Computed values

[r2SCAN+rVV10] (0001) facet of hexagonal La2O3 bearing 10.0 hydroxyl (OH) groups per square nanometer, reaction HfCl4 → HfCl3* + Cl* at a full inhibitor layer of aniline (bound by aniline + OH* → C6H6N* + H2O; 3.3 per nm²), less one molecule per cell,, surface cell area 1.20 nm² (remark: not checked against measurements; from a constrained structure, not a true saddle; the inhibitors move aside, over an unknown barrier; the slab has a lower form; the surface has many forms, and lower ones may exist): transition-state level, with the zero of energy at the separated reactants = -1.34 eV, barrier height measured from the adsorbed state = 0.39 eV, TS energy on the inhibited surface relative to that on the uninhibited surface, each at its best site = 1.85 eV